DFT results

With PET-OMat-S (machine-learned potential), we obtain for Ca2PtAu (space group #123) a heat of formation of -0.85 eV per atom.

With r2SCAN, we obtain for MgCu2SiS2Se2 (space group #42) an a of 7.804 Å, a cell parameter along the b axis of 7.828 Å, a c of 10.55 Å, a crystal density of 4.139 g/cc and a nearest-neighbor distance averaged over all atoms of 2.261 Å.

With MACE-MPA-0 (machine-learned potential), we obtain for Sn7S5SeTe (space group #160) an average volume per atom of 26.5 Å³/atom.

Calculations on CsAuZnSe2 (space group Cmme) with r2SCAN (remark: without LO-TO splitting) yield a top zone-centre optical mode of 227 cm-1.

Calculations on MoP2 (space group #36) (+1% biaxial strain in the (100) plane) with r2SCAN yield a lowest Γ-point phonon frequency excluding acoustic modes (imaginary reported as negative) of 212.2 cm-1.

With EAM (force field), we obtain for Pt2AgAu5 (space group I4/mmm) (-3% uniaxial strain along [110], other dimensions held) a strain-induced change in total energy of 10.10 meV per atom and an applied uniaxial stress (σ > 0 for tension) of -6.982 GPa.

Calculations on VRh3 (space group Pm-3m) (+1.5% uniaxial strain along [111]) with OFR2 yield a D(E) averaged from about 0.2 eV below to about 0.2 eV above E_F of 0.583 states/eV per atom, an average band velocity magnitude at E_F of 4.886 10⁵ m/s, a strain-induced change in total energy of 4.572 meV per atom and an applied uniaxial stress (σ > 0 for tension) of 7.402 GPa.

With r2SCAN+rVV10, we obtain for Sn4GeSeTe4 (space group #160) a heat of formation of -0.25 eV per atom.

Calculations on Mg2STe (space group P3m1) (+1.5% biaxial strain in the (0001) plane) with mTASK yield a calculated lowest direct band-gap energy E_dir of 4.482 eV.

With PBEsol, we obtain for ordered GeS0.8Se0.2 (space group #166) a B_0 of 71 GPa.

Calculations on Na2LiSbSe4 (space group #82) (on the lattice of Na2LiPSe4) with CAM-B3LYP yield a calculated lowest direct band-gap energy E_dir of 4.953 eV.

With PET-OMat-S (machine-learned potential), we obtain for PbCdSn2Sb4 (space group #82) a heat of formation of 0.06 eV per atom.